First-principles data

compound, space group, system, method, result, experimental value
monoclinic ordered AlP0.375As0.625, "P2, monoclinic", keeping the Ga8P3As5 lattice, r2SCAN meta-GGA, calculated bandgap 1.73 eV, -
monoclinic cesium strontium iodide, "Cm, monoclinic", -, GGA-PBEsol, a 9.022 angstrom; lattice parameter b 8.972 angstrom; c 6.390 angstrom; density 3.861 g/cc; mean nearest-neighbour (NN) spacing 3.335 angstrom; cell angle beta (conventional cell) 91.21 degrees, "CsSrI3 (Cmcm): density = 4.25 g/cm³ (single crystal, Eu-doped)"